Simulation summary

orthorhombic V2O5 (vanadium pentoxide) [Fdd2, #43], N_O (site 1 of 3), x_N = 10% by r2SCAN50 → theoretical largest energy gap near the Fermi level 5.671 eV, theoretical HOMO-LUMO energy gap ΔEHL 5.671 eV, net spin magnetisation per cell 1 μB, largest atomic spin magnetic moment 0.719 μB; vs experiment: undoped V2O5 (Pmmn): band gap = 2.23 eV
orthorhombic InGa7P8 [Amm2, #38], Se_P (site 3 of 4), sublattice concentration 1/16 by HSE06 → theoretical largest energy gap near the Fermi level 1.781 eV, theoretical HOMO-LUMO energy gap ΔEHL 0.000 eV
Na2Ge3P3 [P-1], Mg substituting for Na (12-fold site), 1 in 8 by HSE06 → theoretical largest energy gap near the Fermi level 1.261 eV, theoretical HOMO-LUMO energy gap ΔEHL 0.000 eV
cubic LiLuNiSn [F-43m, #216] by HSE06 → theoretical largest energy gap near the Fermi level 0.531 eV, theoretical HOMO-LUMO energy gap ΔEHL 0.531 eV
triclinic In2AlAs3 [P1, #1], Ga_In (site 1 of 4), sublattice concentration 1/12 by r2SCANh → theoretical largest energy gap near the Fermi level 1.307 eV, theoretical HOMO-LUMO energy gap ΔEHL 1.307 eV
MgIn2HfO6 [R3], neutral In vacancy (site 1 of 2), 40-atom cell by HSE06 → theoretical largest energy gap near the Fermi level 2.030 eV, theoretical HOMO-LUMO energy gap ΔEHL 1.895 eV, net spin magnetisation per cell 3 μB, largest atomic spin magnetic moment 0.715 μB
trigonal PbCd2STe2 [P3m1, #156], Hg_Cd (next to 4 Te), sublattice concentration 1/8 by HSE06 → theoretical largest energy gap near the Fermi level 1.435 eV, theoretical HOMO-LUMO energy gap ΔEHL 1.435 eV
triclinic HfSnPt2S8 [P1, #1], S_Pt^{×} (site 2 of 2), simulation box of 24 atoms by HSE06+D3(BJ) → theoretical largest energy gap near the Fermi level 1.478 eV, theoretical HOMO-LUMO energy gap ΔEHL 1.478 eV